Calculated properties

hybrid DFT (HSE06) predicts that InO4ScTl2 [P2/m, no. 10] has a theoretical electronic band gap of 1.25 eV.

DFT (r2SCAN) gives Al7Ca3Cu16La3 [R3m, no. 160] a density ρ of 5.93 g/cm³, a cohesive energy per atom of 3.89 eV/atom and a DOS at the Fermi level of 0.483 per eV per atom.

DFT (r2SCAN) gives In17Mo2O36PaTc [P1, no. 1] a density ρ of 7.16 g/cm³, a decomposition energy (negative if stable) of 40 meV/atom and a cohesive energy per atom of 4.89 eV/atom.

r2SCAN+U predicts that Ca7BeMn8Te8O48 [P3] has a density ρ of 4.69 g/cm³ and a decomposition energy (negative if stable) of 25 meV/atom.

DFT (r2SCAN) predicts that interstitial H in MgHf2TiN4 [P4/mmm] has an interstitial hydrogen binding energy of -1.87 eV, an excess volume of the cell with one added H atom over the pristine cell of 4.1 Å3 and a net cell magnetic moment change ΔM for one added H atom of 0.02 μ_B.

DFT (r2SCAN) predicts that AgS2(100) surface [C2/m, no. 12] has an Ead of O using r²SCAN of 1.47 eV, an adsorption energy of OH calculated with the r²SCAN functional of 0.94 eV and a r²SCAN adsorption energy difference ΔE_O − ΔE_OH of 0.53 eV.

DFT (r2SCAN) gives Co2P2Sc(001) surface [I4/mmm, no. 139] a work function φ of 3.23 eV.

DFT (PBEsol) predicts that InMn2N [P6_3/mmc, no. 194] has a density ρ of 8.30 g/cm³, a decomposition energy (negative if stable) of 120 meV/atom and a DOS at the Fermi level of 0.02 per eV per atom.

DFT (r2SCAN) predicts that Mn4Rh3Te4 [I-42m] (remark: another defect is cheaper) has a lowest antisite pair formation energy of 1.81 eV.

the study of a defect (r2SCAN+rVV10, against HSE06's band edges, with one trapped carrier's self-interaction removed) predicts that interstitial H in Zn4GeTe5 [I-4] has an E_f(defect) at EF = (EV + EC)/2 for the most favorable chemical potentials of 0.81 eV.

PBE0 predicts that BHgMo [Imma, no. 74] has a theoretical electronic band gap of 0.00 eV.

DD-r2SCANH with spin-orbit coupling gives BeAl2GeAs4 [I-42m] a theoretical electronic band gap of 1.44 eV.

DFT (r2SCAN) gives Li5AlF8 [P4332] a bulk modulus of 63 GPa.

DFT (r2SCAN) gives MoO10Sn2Sr4(100) surface [P2_1/c, no. 14] a surface formation energy of 0.76 J/m².

r2SCAN+U+rVV10 gives Mo2NiO7 [P2/c, no. 13] a magnetization M of 0.00 μB/atom.

RPBE gives the (20-1) surface of Pd5S2 [C2/c] (remark: perhaps lowered by a distortion) a surface formation energy of 0.37 J/m².